DFT results

| Formula | Symmetry | Functional | Result |
|---|---|---|---|
| Zr5In | P-62m | r2SCAN | electric field gradient V_zz at In -0.38 ×10²¹ V/m²; EFG asymmetry parameter η at the In site 0.00; absolute value of the nuclear quadrupole coupling constant of indium 7.10 MHz; max. NQR freq. (In) 1.18 MHz |
| Sr3Ag2Au3 | Cmcm | r2SCAN | electric field gradient V_zz at Ag 6.09 ×10²¹ V/m²; EFG asymmetry parameter η at the Ag site 0.02 |
| CaBeF4 | I4_1/amd | r2SCAN | electric field gradient V_zz at Ca -0.36 ×10²¹ V/m²; EFG asymmetry parameter η at the Ca site 0.00; absolute value of the nuclear quadrupole coupling constant of calcium 0.355 MHz; max. NQR freq. (Ca) 0.076 MHz; electric field gradient V_zz at Be -0.052 ×10²¹ V/m²; EFG asymmetry parameter η at the Be site 0.00 |
| Co2CuSnGe | Pmma | r2SCAN | electric field gradient V_zz at Cu 5.36 ×10²¹ V/m²; EFG asymmetry parameter η at the Cu site 0.14; absolute value of the nuclear quadrupole coupling constant of copper 28.5 MHz; max. NQR freq. (Cu) 14.3 MHz; electric field gradient V_zz at Sn -18.6 ×10²¹ V/m²; EFG asymmetry parameter η at the Sn site 0.38 |
| SrMnOSe | P21/m | r2SCAN | electric field gradient V_zz at Sr 7.94 ×10²¹ V/m²; EFG asymmetry parameter η at the Sr site 0.75; absolute value of the nuclear quadrupole coupling constant of strontium 58.6 MHz; max. NQR freq. (Sr) 9.31 MHz; electric field gradient V_zz at Mn -7.92 ×10²¹ V/m²; EFG asymmetry parameter η at the Mn site 0.01 |
| Sc4AlN2S | P-6m2 | r2SCAN | electric field gradient V_zz at Al -5.50 ×10²¹ V/m²; EFG asymmetry parameter η at the Al site 0.00; absolute value of the nuclear quadrupole coupling constant of aluminum 19.5 MHz; max. NQR freq. (Al) 5.85 MHz; electric field gradient V_zz at N 0.23 ×10²¹ V/m²; EFG asymmetry parameter η at the N site 0.00 |
| Rb2TlNpO6 | I4/mmm | r2SCAN | electric field gradient V_zz at Rb 1.67 ×10²¹ V/m²; EFG asymmetry parameter η at the Rb site 0.00; absolute value of the nuclear quadrupole coupling constant of rubidium 5.41 MHz; max. NQR freq. (Rb) 2.70 MHz; electric field gradient V_zz at Tl -75.9 ×10²¹ V/m²; EFG asymmetry parameter η at the Tl site 0.00 |
| CsYGeS3 | P2_1/m | r²SCAN+rVV10 | electric field gradient V_zz at Ge -10.3 ×10²¹ V/m²; EFG asymmetry parameter η at the Ge site 0.19; absolute value of the nuclear quadrupole coupling constant of germanium 48.8 MHz; max. NQR freq. (Ge) 8.12 MHz |
| ScCrC2 | P6_3/mmc | r2SCAN | electric field gradient V_zz at Sc -0.50 ×10²¹ V/m²; EFG asymmetry parameter η at the Sc site 0.04; absolute value of the nuclear quadrupole coupling constant of scandium 2.65 MHz; max. NQR freq. (Sc) 0.568 MHz; electric field gradient V_zz at Cr -5.58 ×10²¹ V/m²; EFG asymmetry parameter η at the Cr site 0.24 |
| Ba5Pd2Ag | I4/mcm | r2SCAN | electric field gradient V_zz at Pd -6.62 ×10²¹ V/m²; EFG asymmetry parameter η at the Pd site 0.35; absolute value of the nuclear quadrupole coupling constant of palladium 106 MHz; max. NQR freq. (Pd) 31.0 MHz; electric field gradient V_zz at Ag -5.90 ×10²¹ V/m²; EFG asymmetry parameter η at the Ag site 0.00 |
| AgGaAl | P3m1 | r2SCAN | electric field gradient V_zz at Al -1.31 ×10²¹ V/m²; EFG asymmetry parameter η at the Al site 0.00; absolute value of the nuclear quadrupole coupling constant of aluminum 4.63 MHz; max. NQR freq. (Al) 1.39 MHz |
| Tl4SeClF | P2_1/m | r²SCAN+rVV10 | electric field gradient V_zz at Se 3.06 ×10²¹ V/m²; EFG asymmetry parameter η at the Se site 0.77; electric field gradient V_zz at Cl -1.53 ×10²¹ V/m²; EFG asymmetry parameter η at the Cl site 0.10; absolute value of the nuclear quadrupole coupling constant of chlorine 3.02 MHz; max. NQR freq. (Cl) 1.51 MHz |
| YRe4B4 | P42/nmc | r2SCAN | electric field gradient V_zz at B 0.40 ×10²¹ V/m²; EFG asymmetry parameter η at the B site 0.83; absolute value of the nuclear quadrupole coupling constant of boron 0.390 MHz; max. NQR freq. (B) 0.216 MHz |
| Ag3Mn(IO3)6 | P-1 | r2SCAN | electric field gradient V_zz at Mn -3.10 ×10²¹ V/m²; EFG asymmetry parameter η at the Mn site 0.43; absolute value of the nuclear quadrupole coupling constant of manganese 24.7 MHz; max. NQR freq. (Mn) 7.18 MHz |
| Ba2YCo2F11 | P3_2 | r²SCAN+U | electric field gradient V_zz at Y -9.45 ×10²¹ V/m²; EFG asymmetry parameter η at the Y site 0.27 |
| Li2SrNpCl8 | P2/m | r²SCAN+U | electric field gradient V_zz at Li -0.051 ×10²¹ V/m²; EFG asymmetry parameter η at the Li site 0.95; absolute value of the nuclear quadrupole coupling constant of lithium 0.049 MHz; max. NQR freq. (Li) 0.028 MHz; electric field gradient V_zz at Sr -5.83 ×10²¹ V/m²; EFG asymmetry parameter η at the Sr site 0.94 |
| La2Rh3Cu | R-3m | r2SCAN | electric field gradient V_zz at La 2.68 ×10²¹ V/m²; EFG asymmetry parameter η at the La site 0.00; absolute value of the nuclear quadrupole coupling constant of lanthanum 13.3 MHz; max. NQR freq. (La) 2.86 MHz; electric field gradient V_zz at Rh -11.4 ×10²¹ V/m²; EFG asymmetry parameter η at the Rh site 0.60 |
| Ti2Ir9Zn | P4/mmm | r2SCAN | electric field gradient V_zz at Ti -0.21 ×10²¹ V/m²; EFG asymmetry parameter η at the Ti site 0.00; absolute value of the nuclear quadrupole coupling constant of titanium 1.26 MHz; max. NQR freq. (Ti) 0.270 MHz; electric field gradient V_zz at Zn 1.55 ×10²¹ V/m²; EFG asymmetry parameter η at the Zn site 0.00 |
| KTcF5 | C2/c | r2SCAN | electric field gradient V_zz at K -1.01 ×10²¹ V/m²; EFG asymmetry parameter η at the K site 0.03; absolute value of the nuclear quadrupole coupling constant of potassium 1.47 MHz; max. NQR freq. (K) 0.736 MHz; electric field gradient V_zz at Tc 18.6 ×10²¹ V/m²; EFG asymmetry parameter η at the Tc site 0.30 |
| Cs3Cr2H9 | P63/mmc | r2SCAN | electric field gradient V_zz at Cr -2.52 ×10²¹ V/m²; EFG asymmetry parameter η at the Cr site 0.00; absolute value of the nuclear quadrupole coupling constant of chromium 9.13 MHz; max. NQR freq. (Cr) 4.56 MHz |
| ScZrSe2 | Imm2 | r2SCAN | electric field gradient V_zz at Sc 0.42 ×10²¹ V/m²; EFG asymmetry parameter η at the Sc site 0.74; absolute value of the nuclear quadrupole coupling constant of scandium 2.23 MHz; max. NQR freq. (Sc) 0.449 MHz; electric field gradient V_zz at Zr -3.09 ×10²¹ V/m²; EFG asymmetry parameter η at the Zr site 0.07 |
| KTlBaCl6 | P-31c | r²SCAN+rVV10 | electric field gradient V_zz at Ba 7.40 ×10²¹ V/m²; EFG asymmetry parameter η at the Ba site 0.00; absolute value of the nuclear quadrupole coupling constant of barium 42.2 MHz; max. NQR freq. (Ba) 21.1 MHz; electric field gradient V_zz at Cl 12.7 ×10²¹ V/m²; EFG asymmetry parameter η at the Cl site 0.29 |
| LaY2AlN | P4/mmm | r2SCAN | electric field gradient V_zz at La -21.5 ×10²¹ V/m²; EFG asymmetry parameter η at the La site 0.00; absolute value of the nuclear quadrupole coupling constant of lanthanum 107 MHz; max. NQR freq. (La) 23.0 MHz; electric field gradient V_zz at Y -17.0 ×10²¹ V/m²; EFG asymmetry parameter η at the Y site 0.07 |
| Rb3La3HfS8 | R-3m | r²SCAN+rVV10 | electric field gradient V_zz at Rb -5.73 ×10²¹ V/m²; EFG asymmetry parameter η at the Rb site 0.05; absolute value of the nuclear quadrupole coupling constant of rubidium 18.5 MHz; max. NQR freq. (Rb) 9.25 MHz; electric field gradient V_zz at La 9.56 ×10²¹ V/m²; EFG asymmetry parameter η at the La site 0.18 |